optB86b-vdW run on α-platinum(IV) oxide (No. 164) finished: theoretical density = 10.71 g/cc, ΔE vs. competing phases = 45 meV/atom; vs experimental value: density 10.2 g/cm³
r2SCAN meta-GGA run on La₆IrO₁₂ (No. 148) finished: theoretical density = 6.64 g/cc, ΔE vs. competing phases = -12 meV/atom, atomization energy per atom = 6.54 eV/atom
r2SCAN meta-GGA run on AgNiCo₄S₈ (No. 216) finished: theoretical density = 5.02 g/cc, ΔE vs. competing phases = 29 meV/atom, atomization energy per atom = 4.03 eV/atom, total DOS at the Fermi energy = 0.35 per eV per atom
r2SCAN+D4 run on Ge₃MoTe₃O₂F₁₆ (No. 5) finished: theoretical density = 4.53 g/cc, ΔE vs. competing phases = -1 meV/atom
r2SCAN+rVV10 run on Li₆Ag₄Cd₂In₇AsS₂₀ (No. 82) finished: theoretical density = 4.01 g/cc, atomization energy per atom = 3.51 eV/atom
r2SCAN meta-GGA run on Ca3MgTe4 (I4/mmm) finished: theoretical density = 4.37 g/cc, ΔE vs. competing phases = 48 meV/atom, atomization energy per atom = 3.79 eV/atom
DFT (PBEsol) run on MgCuP (No. 189) finished: theoretical density = 4.58 g/cc, ΔE vs. competing phases = 9 meV/atom, total DOS at the Fermi energy = 0.03 per eV per atom
r2SCAN+rVV10 run on epsilon-indium monoselenide (No. 187) finished: theoretical density = 5.47 g/cc, ΔE vs. competing phases = -42 meV/atom, atomization energy per atom = 3.33 eV/atom; vs experimental value: InSe (phase not stated): density 5.55 g/cm³
r2SCAN meta-GGA run on CsScO₂ (No. 194) finished: theoretical density = 5.40 g/cc, ΔE vs. competing phases = 120 meV/atom, atomization energy per atom = 5.40 eV/atom
r2SCAN meta-GGA run on Rb₇TlCrMo₇Sb₈O₄₈ (No. 8) finished: theoretical density = 4.95 g/cc, ΔE vs. competing phases = 17 meV/atom, atomization energy per atom = 4.75 eV/atom
r2SCAN meta-GGA run on CeTh₇O₁₆ (No. 12) finished: theoretical density = 9.64 g/cc, ΔE vs. competing phases = 3 meV/atom, atomization energy per atom = 7.92 eV/atom
r2SCAN meta-GGA run on Na2YIr4Si4 (I4/mmm) finished: theoretical density = 8.63 g/cc, ΔE vs. competing phases = 41 meV/atom, atomization energy per atom = 5.66 eV/atom, total DOS at the Fermi energy = 0.44 per eV per atom